crystal & symmetry & theory & remark & result & experiment \\
\hline
SrHfO$_{3}$(001) (orthorhombic perovskite type)/Mg(0001) interface & - & r2SCAN+rVV10 & - & interfacial spacing d 1.66 Å & - \\
cubic PbS(110) deposited on cubic Lu$_{2}$Sn$_{2}$O$_{7}$(110) & - & r2SCAN+rVV10 & - & work of separation W$_{sep}$ 0.601 J m⁻²; shortest film–substrate distance 2.26 Å; interfacial dipole shift 0.825 eV & - \\
W$_{0.75}$Mo$_{0.25}$Se$_{2}$/HfS$_{2}$ vdW heterojunction & - & r2SCAN+rVV10 with HSE06 band edges & this method failed a lab check: barrier for holes & valence band offset of HfS2 with respect to W0.75Mo0.25Se2 -1.49 eV & - \\
cubic CdTe(110) deposited on cubic ScAuSn(110) & - & r2SCAN+rVV10 with HSE06 band edges & - & valence band offset of CdTe with respect to ScAuSn -1.47 eV; conduction band offset of CdTe with respect to ScAuSn -0.332 eV & - \\
Hf1 O12 Rb2 Te3(21-31) slab & R-3m, #166 & r2SCAN meta-GGA & may be polar & specific surface energy 1.19 J m⁻² & - \\
orthorhombic NiSi(001) contact on cubic SrZrO$_{3}$(100) & - & r2SCAN+rVV10 with HSE06 band edges & this method failed a lab check: a barrier's change between two metals on one substrate & Schottky barrier Φ$_{n}$ 1.30 eV; Schottky barrier Φ$_{p}$ 3.55 eV & - \\
cubic Au(111) contact on rhombohedral Ga$_{2}$O$_{3}$(0001) & - & r2SCAN+rVV10 with HSE06 band edges & this method failed a lab check: a barrier's change between two metals on one substrate & Schottky barrier Φ$_{n}$ 2.21 eV; Schottky barrier Φ$_{p}$ 2.42 eV & Au on Ga2O3 (β): Schottky barrier for electrons = 1.97 eV (single crystal, (010) face, 300 K, inhomogeneous barrier, C-V) \\
MoTeSe/HfS$_{2}$ vdW heterojunction & - & r2SCAN+rVV10 with HSE06 band edges & - & conduction band offset of MoTeSe with respect to HfS$_{2}$ 0.643 eV & - \\
tetragonal CaHCl(001) deposited on cubic PbTe(100) & - & r2SCAN+rVV10 with HSE06 band edges & - & valence band offset of CaHCl with respect to PbTe -2.49 eV; conduction band offset of CaHCl with respect to PbTe 2.05 eV & - \\
cubic BaTe(100) deposited on tetragonal CdZnTe$_{2}$(100) [zincblende (110)] & - & r2SCAN+rVV10 with HSE06 band edges & - & valence band offset of BaTe with respect to CdZnTe$_{2}$ -0.256 eV; conduction band offset of BaTe with respect to CdZnTe$_{2}$ 0.258 eV & - \\
P63/mmc Tl(10-11) on Fm-3m ZrN(100) & - & r2SCAN+rVV10 & - & work of separation W$_{sep}$ 1.13 J m⁻²; shortest film–substrate distance 3.06 Å; contact potential difference Φ(Tl) − Φ(ZrN) 1.52 eV & - \\
C2/m Gd3BiO3(100) on Pm-3m BaSnO3(100), fit 2 & - & r2SCAN+rVV10 with HSE06 band edges & 4f levels left out & valence band offset of Gd$_{3}$BiO$_{3}$ with respect to BaSnO$_{3}$ 4.00 eV; conduction band offset of Gd$_{3}$BiO$_{3}$ with respect to BaSnO$_{3}$ 2.04 eV & - \\